Computed values

Compound & Space group & Functional & Result \\
\hline
Li$_{2}$CrO$_{4}$ & R$\bar{3}$, #148 & r²SCAN & Cr 3d electron count per atom (filled states) 3.9; occupied Cr 3d band center relative to the valence band maximum -3.47 eV; O 2p electron count per atom (filled states) 4.8; occupied O 2p band center relative to the valence band maximum -1.83 eV \\
Ba$_{3}$NiZn$_{3}$ & C2/m, #12 & r²SCAN & Ba 5p electron count per atom (filled states) 6.0; E$_{F}$-referenced center of mass of the occupied Ba 5p partial DOS -14.19 eV; Ni 3d electron count per atom (filled states) 9.2; E$_{F}$-referenced center of mass of the occupied Ni 3d partial DOS -1.44 eV; Zn 3d electron count per atom (filled states) 10; E$_{F}$-referenced center of mass of the occupied Zn 3d partial DOS -7.32 eV \\
Ba$_{3}$AsOCl & P2$_{1}$/m, #11 & r2SCAN+rVV10 & O 2p electron count per atom (filled states) 5.3; occupied O 2p band center relative to the valence band maximum -2.11 eV; Cl 3p electron count per atom (filled states) 5.7; occupied Cl 3p band center relative to the valence band maximum -4.52 eV \\
NbAuB & Cmcm, #63 & r²SCAN & Nb 4d electron count per atom (filled states) 4.2; E$_{F}$-referenced center of mass of the occupied Nb 4d partial DOS -3.43 eV; Au 5d electron count per atom (filled states) 9.6; E$_{F}$-referenced center of mass of the occupied Au 5d partial DOS -5.03 eV; B 2p electron count per atom (filled states) 2.5; E$_{F}$-referenced center of mass of the occupied B 2p partial DOS -5.21 eV \\
C$_{10}$H$_{8}$Cl$_{2}$N$_{2}$S$_{2}$Sn & C2/c, #15 & r2SCAN+rVV10 & Sn 5p electron count per atom (filled states) 1.3; occupied Sn 5p band center relative to the valence band maximum -4.02 eV; C 2p electron count per atom (filled states) 2.7; occupied C 2p band center relative to the valence band maximum -5.20 eV; S 3p electron count per atom (filled states) 4.3; occupied S 3p band center relative to the valence band maximum -2.24 eV \\
CsMg$_{4}$SbAs$_{2}$ & P4/mmm, #123 & r2SCAN+rVV10 & Cs 5p electron count per atom (filled states) 6.0; occupied Cs 5p band center relative to the valence band maximum -8.59 eV; Sb 5s electron count per atom (filled states) 1.8; occupied Sb 5s band center relative to the valence band maximum -9.17 eV; Sb 5p electron count per atom (filled states) 5.0; occupied Sb 5p band center relative to the valence band maximum -2.32 eV \\
TaRh$_{6}$Zn$_{5}$ & Cmmm, #65 & r²SCAN & Ta 5d electron count per atom (filled states) 3.8; E$_{F}$-referenced center of mass of the occupied Ta 5d partial DOS -3.60 eV; Rh 4d electron count per atom (filled states) 8.6; E$_{F}$-referenced center of mass of the occupied Rh 4d partial DOS -2.45 eV; Zn 3d electron count per atom (filled states) 10; E$_{F}$-referenced center of mass of the occupied Zn 3d partial DOS -6.97 eV \\
BaMn(CO$_{3}$)$_{2}$ & R$\bar{3}$, #148 & r2SCAN+U & Ba 5p electron count per atom (filled states) 6.0; occupied Ba 5p band center relative to the valence band maximum -11.58 eV; Mn 3d electron count per atom (filled states) 5.2; occupied Mn 3d band center relative to the valence band maximum -2.02 eV; C 2p electron count per atom (filled states) 1.4; occupied C 2p band center relative to the valence band maximum -6.89 eV \\
PaTi$_{6}$Sn$_{4}$ & R$\bar{3}$m, #166 & r²SCAN & Pa 6d electron count per atom (filled states) 3.4; E$_{F}$-referenced center of mass of the occupied Pa 6d partial DOS -2.43 eV; Pa 5f electron count per atom (filled states) 1.6; E$_{F}$-referenced center of mass of the occupied Pa 5f partial DOS -0.69 eV; Ti 3d electron count per atom (filled states) 2.9; E$_{F}$-referenced center of mass of the occupied Ti 3d partial DOS -1.38 eV \\
Sr$_{2}$AuGe & P2$_{1}$/m, #11 & r²SCAN & Au 5d electron count per atom (filled states) 9.8; E$_{F}$-referenced center of mass of the occupied Au 5d partial DOS -4.65 eV; Ge 4s electron count per atom (filled states) 1.7; E$_{F}$-referenced center of mass of the occupied Ge 4s partial DOS -8.01 eV; Ge 4p electron count per atom (filled states) 4.0; E$_{F}$-referenced center of mass of the occupied Ge 4p partial DOS -1.61 eV \\
LaPdCd$_{2}$ & Cmcm, #63 & r²SCAN & La 5d electron count per atom (filled states) 2.5; E$_{F}$-referenced center of mass of the occupied La 5d partial DOS -2.18 eV; La 4f electron count per atom (filled states) 0.2; E$_{F}$-referenced center of mass of the occupied La 4f partial DOS -1.70 eV; Pd 4d electron count per atom (filled states) 9.4; E$_{F}$-referenced center of mass of the occupied Pd 4d partial DOS -3.23 eV \\
PtSn$_{4}$ & P4/nbm, #125 & r²SCAN & Pt 5d electron count per atom (filled states) 9.0; E$_{F}$-referenced center of mass of the occupied Pt 5d partial DOS -4.00 eV; Sn 5s electron count per atom (filled states) 1.6; E$_{F}$-referenced center of mass of the occupied Sn 5s partial DOS -6.95 eV; Sn 5p electron count per atom (filled states) 2.4; E$_{F}$-referenced center of mass of the occupied Sn 5p partial DOS -3.66 eV \\